At the DFT (r2SCAN) level, an O atom (bonded to 1 In and 3 Zn at 1.92 to 2.16 Å) in amorphous indium-zinc oxide (1:3 In:Zn) (defect-free, quenched sample 6) (remark: such values missed their lab check; a learned potential made the glass; the sign means little, as η is near 1) shows a ¹⁷O quadrupole coupling C_Q (eQV_zz/h) of 2.49 MHz and a ηQ of 0.98.
According to LAK on r2SCAN geometries, an O atom (bonded to 3 In and 1 Ga; 3.40 Å from the defect) at interstitial H (charge -1; as a hydroxyl; nearest metals Ga at 2.5 Å, Ga at 2.6 Å, Ga at 2.6 Å, In at 2.8 Å and In at 2.8 Å) in a-InGaZnO (In:Ga:Zn = 3:2:1) (remark: such values missed their lab check; a learned potential made the glass; it may ionize in a larger cell; metals trap two of the electrons, and in HSE06 such forms are almost never as stable as charge +1; includes a lasting rearrangement of the glass; the sign means little, as η is near 1) has a ¹⁷O quadrupole coupling C_Q (eQV_zz/h) of -2.02 MHz.
At the LAK on r2SCAN geometries level, an O atom (neighbours Ga at 1.92 Å (which has 4 O), Ga at 1.95 Å (4 O), Ga at 2.03 Å (5 O), In at 2.59 Å (6 O); 3.77 Å from the defect) at interstitial H (charge -1; as H on metal; nearest metals Ga at 1.5 Å, In at 2.7 Å, Ga at 2.8 Å, Ga at 3.5 Å and Ga at 3.6 Å) in amorphous In-Ga oxide (In:Ga = 1:2) (remark: such values missed their lab check; a learned potential made the glass; usually not the lowest form at this charge; includes a lasting rearrangement of the glass) shows a ¹⁷O quadrupole coupling C_Q (eQV_zz/h) of 3.65 MHz and a ηQ of 0.64.
At the DFT (r2SCAN) level, an O atom (bonded to 2 In and 1 Zn; to 2 In and 2 Zn without the defect; 1.80 Å from the defect) at interstitial H (charge +1; as a hydroxyl; nearest metals In at 2.7 Å, Zn at 2.9 Å, In at 3.0 Å, Zn at 3.0 Å and In at 3.0 Å) in a-InGaZnO (In:Ga:Zn = 2:2:1) (remark: such values missed their lab check; a learned potential made the glass; includes a lasting rearrangement of the glass) shows a ¹⁷O quadrupole coupling C_Q (eQV_zz/h) of 3.69 MHz and a ηQ of 0.48.